Simulation summary

Compound & System & Functional & Remark & Segregation energy from the same sort of site in bulk NiAl (negative if bound) at the most stable site [eV] \\
\hline
Σ7 (321) symmetric tilt boundary about [$\bar{1}$11] in CsCl-type NiAl with copper in place of aluminum & 1.09 solute atoms per nm² & RPBE & not checked against measurements & -0.32 \\